Computed values

Na4BrCl3 (Pm-3m) by PBEsol => density 2.517 g/cm³, mean distance to the nearest neighbour 2.842 Å, lattice constant a 5.683 Å, mean distance from Br to its 6 nearest neighbours 2.842 Å, mean distance from Cl to its 6 nearest neighbours 2.842 Å
Nb5VSn2 (P-4m2) by PBE => density 8.557 g/cm³, mean distance to the nearest neighbour 2.690 Å, lattice constant a 5.263 Å, lattice constant c 5.275 Å, mean distance from V to its 14 nearest neighbours 3.057 Å, mean distance from Nb to its 14 nearest neighbours 3.061 Å
Hg2GeO4 (Fddd) by PBE+D3(BJ) => density 8.488 g/cm³, mean distance to the nearest neighbour 1.875 Å, mean spacing of the layers 2.701 Å
SnSi3Ge4 (P-43m) by PBEsol => density 4.481 g/cm³, mean distance to the nearest neighbour 2.441 Å, lattice constant a 5.676 Å, mean distance from Si to its 4 nearest neighbours 2.422 Å, mean distance from Sn to its 4 nearest neighbours 2.572 Å
NiCo3H4 (Pm-3m) by PBEsol => density 8.082 g/cm³, mean distance to the nearest neighbour 1.832 Å, lattice constant a 3.665 Å, mean distance from Ni to its 6 nearest neighbours 1.832 Å, mean distance from Co to its 6 nearest neighbours 1.832 Å
SnFe6Ge2Si3 (P3m1) by PBEsol => density 6.979 g/cm³, mean distance to the nearest neighbour 2.380 Å, lattice constant a 4.986 Å, lattice constant c 7.552 Å, mean distance from Ge to its 6 nearest neighbours 2.446 Å, mean distance from Sn to its 6 nearest neighbours 2.493 Å
Li2H4O2BrCl (P2_1/m) by PBEsol => density 2.387 g/cm³, mean distance to the nearest neighbour 1.442 Å, lattice constant a 5.455 Å, lattice constant b 7.622 Å, lattice constant c 5.530 Å, β of the conventional cell 90.75 °
Ga3AlZnCdO8 (Cm) by PBE => density 5.792 g/cm³, mean distance to the nearest neighbour 1.927 Å, lattice constant a 10.33 Å, lattice constant b 6.116 Å, lattice constant c 5.949 Å, β of the conventional cell 124.3 °
ZnSnSSe (P3m1) by PBE => density 4.181 g/cm³, mean distance to the nearest neighbour 2.524 Å, mean distance from Sn to its 4 nearest neighbours 3.041 Å
B4P3N (P-43m) by PBEsol => density 3.108 g/cm³, mean distance to the nearest neighbour 1.781 Å, lattice constant a 4.313 Å, mean distance from N to its 4 nearest neighbours 1.689 Å, mean distance from P to its 4 nearest neighbours 1.934 Å
Sc3B2Al3N8 (Pm) by r2SCAN => density 3.374 g/cm³, mean distance to the nearest neighbour 1.785 Å, lattice constant a 5.605 Å, lattice constant b 3.161 Å, lattice constant c 9.707 Å, β of the conventional cell 90.07 °
Ga3InO6 (R3) by PBEsol => density 6.706 g/cm³, mean distance to the nearest neighbour 1.955 Å, lattice constant a 5.130 Å, lattice constant c 13.69 Å, mean distance from Ga to its 6 nearest neighbours 2.014 Å